Computed values

Within rev-vdW-DF2, a single Mo atom adsorbed on clean TiC(100) (remark: the same calculation in r2SCAN+rVV10 missed its lab check on metal adatoms) is found to have an E_ads (vs. isolated atom, negative = bound) of -4.151 eV. Within rev-vdW-DF2, a single Sb atom adsorbed on clean TiN(100) (remark: not checked against measurements; the program warned about an electronic state) is found to have an E_ads (vs. isolated atom, negative = bound) of -2.705 eV.